DFT results

We ran HSE06 on r2SCAN+rVV10 geometries on a bilayer of SnSSe (S-Sn-Se from the bottom) on ZrS2 in AbC BcA stacking (sites lettered from the bottom, anions in capitals, strained to a common lattice) (remark: not checked against measurements) and found that its VBM at Γ relative to the vacuum level above is -6.489 eV, its proportion of the valence-band-edge state localised in layer 1 from the bottom is 0.00 %, its proportion of the valence-band-edge state localised in layer 2 from the bottom is 100 %, its CBM energy at the M point referenced to the top-surface vacuum level is -4.925 eV, its CBM weight on layer 1 from the bottom is 38 % and its CBM weight on layer 2 from the bottom is 62 %.
When a bilayer of HfSSe (Se-Hf-S from the bottom) on ZrS2 in AbC AcB stacking (sites lettered from the bottom, anions in capitals, strained to a common lattice) is calculated with r2SCAN+rVV10 (remark: not checked against measurements), the VBM at Γ relative to the vacuum level above is -6.099 eV, the proportion of the valence-band-edge state localised in layer 1 from the bottom is 0.00 %, the proportion of the valence-band-edge state localised in layer 2 from the bottom is 100 %, the CBM energy at the M point referenced to the top-surface vacuum level is -5.169 eV, the CBM weight on layer 1 from the bottom is 100 % and the CBM weight on layer 2 from the bottom is 0.00 %.
When monolayer boron phosphide on a polar monolayer of CuInP2Se6 (2×2 on 1×1 cells, the polar layer strained to fit, the polar layer's dipole towards boron phosphide, which lies on its side with the Cu) is calculated with HSE06 on r2SCAN+rVV10 geometries (remark: not checked against measurements), the E<sub>V</sub> − E<sub>vac</sub>(top) at K in the supercell's folded Brillouin zone is -5.457 eV, the proportion of the valence-band-edge state localised in layer 1 from the bottom is 5 %, the proportion of the valence-band-edge state localised in layer 2 from the bottom is 95 %, the conduction band minimum relative to the vacuum above (at K in the supercell's folded zone) is -4.154 eV, the CBM weight on layer 1 from the bottom is 8 % and the CBM weight on layer 2 from the bottom is 92 %.
We ran rev-vdW-DF2 on a bilayer of GaSe-type GaInS2 (S-Ga-In-S from the bottom) on PtSe2 in AbC AbbA stacking (site letters run upward, cations lowercase and anions uppercase, layers constrained to equal in-plane lattice constants) (remark: not checked against measurements) and found that its VB edge position relative to E<sub>vac</sub> on the upper side is -5.950 eV and its E<sub>CBM</sub> − E<sub>vac</sub> (top side) is -4.748 eV.